At the HSE06 (relaxed in HSE06) + transition-state theory with r²SCAN prefactors level, low-density a-InGaZnO4 (5.53 g/cm³) with interstitial H (S1 (168-atom structural model)) (remark: a learned potential made the glass; the activation energy is too high, to judge by measurements; the highest saddle's energy is only estimated) shows an activation energy of diffusion for the defect in the +1 charge state, 100–400 °C of 1.15 eV and a common logarithm of the pre-exponential diffusion constant D₀ in cm² s⁻¹, charge state +1, 100 to 400 °C of -1.0.